Simulation summary

When Y3Ni6Ge2 (Im-3m, no. 229) is calculated with r²SCAN, the permittivity at 633 nm (ε1) is -9.7 and the permittivity at 633 nm (ε2) is 26.

We ran r²SCAN on BaPt4Ga2 (P42/mnm, no. 136) and found that its permittivity at 633 nm (ε1) is 0.55 and its permittivity at 633 nm (ε2) is 24.

We ran r²SCAN on Y3Co2Ge7 (Cmmm, no. 65) and found that its permittivity at 633 nm (ε1) is 3.9 and its permittivity at 633 nm (ε2) is 24.

When Y2MgAl (Fm-3m, no. 225) is calculated with r²SCAN, the permittivity at 633 nm (ε1) is 1.8 and the permittivity at 633 nm (ε2) is 26.

When Pd2PtBi2 (R-3m, no. 166) is calculated with r²SCAN, the permittivity at 633 nm (ε1) is -13 and the permittivity at 633 nm (ε2) is 19.

When ZrRuPdIn (F-43m, no. 216) is calculated with r²SCAN, the permittivity at 633 nm (ε1) is 5.2 and the permittivity at 633 nm (ε2) is 16.

When La2PdGa3Al4 (P-4m2, no. 115) is calculated with r²SCAN, the permittivity at 633 nm (ε1) is -2.3 and the permittivity at 633 nm (ε2) is 28.

When BaAuBi (P63/mmc) is calculated with r2SCAN+rVV10, the permittivity at 633 nm (ε1) is 8.2 and the permittivity at 633 nm (ε2) is 28.

When Ti3PtN (Cmcm, no. 63) is calculated with r²SCAN, the permittivity at 633 nm (ε1) is 0.18 and the permittivity at 633 nm (ε2) is 22.

We ran r²SCAN on WMo6 (I4/mmm, no. 139) and found that its permittivity at 633 nm (ε1) is 3.9 and its permittivity at 633 nm (ε2) is 31.

When Ba2InGa2As4 (C2/m, no. 12) is calculated with r2SCAN+rVV10, the permittivity at 633 nm (ε1) is 13 and the permittivity at 633 nm (ε2) is 7.1.

When Ti4ZnGaC2 (P-6m2, no. 187) is calculated with r²SCAN, the permittivity at 633 nm (ε1) is 5.6 and the permittivity at 633 nm (ε2) is 13.